{"compound": "LiOsCl6", "space_group": "C2/m, #12", "method": "r²SCAN + SOC", "orbital moments (spins along [1 0.10 −0.75], Os) [μB]": -0.018, "orbital moments (spins along [−0.19 1 0.04], Os) [μB]": -0.023}
{"compound": "Sc3Zr3MnTe2", "space_group": "P-62m, #189", "method": "r²SCAN + SOC", "orbital moments (spins along c, Zr) [μB]": -0.002, "orbital moments (spins along a, Zr) [μB]": -0.002}
{"compound": "Fe(CO3)(O2)", "space_group": "P1, #1", "method": "r²SCAN + SOC", "orbital moments (spins along [1 −0.34 −0.38], Fe) [μB]": 0.027, "orbital moments (spins along [0.43 1 −0.28], Fe) [μB]": 0.022}
{"compound": "TiMnCo2Pt2Al2", "space_group": "P-4m2, #115", "method": "r²SCAN + SOC", "orbital moments (spins along a, Co) [μB]": 0.028, "orbital moments (spins along a, Pt) [μB]": 0.025}
{"compound": "HfV2Fe9", "space_group": "R-3m, #166", "method": "r²SCAN + SOC", "orbital moments (spins along a, Hf) [μB]": -0.027}
{"compound": "Ta2Fe3Pt4", "space_group": "C2/m, #12", "method": "r²SCAN + SOC", "orbital moments (spins along [0.84 0 1], Ta) [μB]": -0.018, "orbital moments (spins along [1 0 −0.86], Ta) [μB]": -0.012}
{"compound": "TiTaFeRu", "space_group": "P4mm, #99", "method": "r²SCAN + SOC", "orbital moments (spins along a, Ti) [μB]": -0.019, "orbital moments (spins along a, Ta) [μB]": -0.002}
{"compound": "Mn2Fe", "space_group": "Cmcm", "method": "r²SCAN + SOC", "orbital moments (spins along c, Fe) [μB]": 0.045, "orbital moments (spins along [1 0.21 0], Fe) [μB]": 0.046}
{"compound": "Ti5NbCo6", "space_group": "Immm, #71", "method": "r²SCAN + SOC", "orbital moments (spins along c, Nb) [μB]": -0.016, "orbital moments (spins along a, Nb) [μB]": -0.012}
{"compound": "Co4Al3Si", "space_group": "P4/mmm, #123", "method": "r²SCAN + SOC", "orbital moments (spins along c, Si) [μB]": -0.003, "orbital moments (spins along a, Si) [μB]": -0.002}
{"compound": "CdFe2I2Br6", "space_group": "P-3, #147", "method": "r²SCAN + SOC", "orbital moments (spins along c, Fe) [μB]": 0.005, "orbital moments (spins along c, I) [μB]": 0.062, "orbital moments (spins along c, Br) [μB]": 0.011, "orbital moments (spins along a, I) [μB]": 0.051, "orbital moments (spins along a, Br) [μB]": 0.009}
{"compound": "Ba3MnFe2O8", "space_group": "P-3m1, #164", "method": "r²SCAN + SOC", "orbital moments (spins along c, Mn) [μB]": -0.014, "orbital moments (spins along c, Fe) [μB]": 0.014, "orbital moments (spins along a, Mn) [μB]": -0.014, "orbital moments (spins along a, Fe) [μB]": 0.014}
{"compound": "ZrTi4Co", "space_group": "C2/m, #12", "method": "r²SCAN + SOC", "orbital moments (spins along [1 0 −0.11], Co) [μB]": 0.048}
{"compound": "Sc3Co4P4", "space_group": "Immm, #71", "method": "r²SCAN + SOC", "orbital moments (spins along b, Co) [μB]": 0.030, "orbital moments (spins along c, Co) [μB]": 0.017}
{"compound": "FeRhCu2", "space_group": "I-4m2", "method": "r²SCAN + SOC", "orbital moments (spins along c, Fe) [μB]": 0.061, "orbital moments (spins along c, Rh) [μB]": 0.039, "orbital moments (spins along a, Fe) [μB]": 0.062, "orbital moments (spins along a, Rh) [μB]": 0.043}
{"compound": "FeCo2B", "space_group": "Pnma, #62", "method": "r²SCAN + SOC", "orbital moments (spins along c, Fe) [μB]": 0.057, "orbital moments (spins along c, B) [μB]": -0.002, "orbital moments (spins along b, Fe) [μB]": 0.052, "orbital moments (spins along b, B) [μB]": -0.002}